DFT results

compound & symmetry & method & remark & electron effective mass m* [m₀] \\
\hline
SrIn$_{2}$P$_{2}$ & R$\bar{3}$m, #166 & OFR2 & - & 0.08 \\
LaLuCu$_{2}$O$_{2}$Te$_{2}$ & P4mm, #99 & DFT (PBEsol) & doubtful & 1.79 \\
Ti$_{4}$Pd$_{3}$PtGe$_{4}$ & P$\bar{4}$3m, #215 & r2SCAN meta-GGA & - & 1.04 \\
YHf$_{2}$TaO$_{8}$ & I$\bar{4}$m2, #119 & HSE06 hybrid DFT & doubtful & 1.36 \\
N$_{2}$IBrCl$_{2}$ & P$\bar{1}$, #2 & PBEsol+D3(BJ) & - & 1.50 \\
BaMoO$_{4}$ & I4$_{1}$/amd, #141 & DFT-LDA & - & 0.95 \\
P$_{2}$Te$_{2}$S & R$\bar{3}$m, #166 & vdW-DF-cx & doubtful & 0.10 \\
Y2Sc3N5 & C2/m & r2SCAN meta-GGA & doubtful & 0.23 \\